First-principles data

According to optPBE-vdW, Cu substituting for Nb in AlB2-type NbB2 in P6/mmm (1 in 8) has an energy of substitution of 2.87 eV.

At the PBEsol level, Zr substituting for Hf in HfIrRhSn in I-4m2 (1 in 8) shows an energy of substitution of 0.01 eV.